Calculated properties

Cu segregated at the Σ5 (310)[001] symmetric tilt grain boundary in bcc W, W substitutional site, 2.1 Å off the boundary plane, 1 solute/0.79 nm² by r2SCAN (remark: this method missed its lab check) => E_seg vs. substitutional solute in bulk W (E_seg < 0: segregation favored) -0.38 eV